First-principles data

Task: estimate the transition-state theory on HSE06-D3(BJ)//r²SCAN+rVV10 result for (cyclopentadienyl)tris(dimethylamido)hafnium adsorbed on β-Si₃N₄(0001) surface terminated with 6.0 OH nm⁻² and 6.0 NH nm⁻² (simulation cell cross-section 1.50 nm²) (remark: not checked against measurements; the slab has a lower form).
Answer: Arrhenius activation energy of molecular desorption at 250 °C 0.68 eV, log10 of the rate coefficient for molecular desorption in s⁻¹ at 150 °C 10.9 and log10 of the rate coefficient for molecular desorption in s⁻¹ at 250 °C 12.5

Q: What does scalar-relativistic Hartree-Fock give for a pair of neutral H and C atoms in vacuum (lowest state found, head-on (180° c.m. scattering), c.m. energies) (remark: not checked against measurements)?
A: The distance of closest approach at 1 eV is 0.757 Å, the distance of closest approach at 3 eV is 0.706 Å, the distance of closest approach at 10 eV is 0.598 Å, the distance of closest approach at 30 eV is 0.458 Å, the distance of closest approach at 100 eV is 0.2858 Å and the distance of closest approach at 300 eV is 0.1498 Å.